DFT results

When the reaction C2F3O2* + H* → CHF3 + CO2* at a full inhibitor layer of CF3COOH (bound by CF3COOH + NH2* → C2O2F3* + NH3; 3.4 per nm²) on amorphous Si3N4 with surface densities of 4.3 NH2 and 4.3 NH per nm² (surface cell area 1.16 nm²) is calculated with r²SCAN+rVV10 (remark: one patch of a glass that a learned potential made; the slab has a lower form), the transition-state Bader charge of the reacting N atom is -1.39 e and the transition-state Bader charge of the reacting H atom is 0.48 e.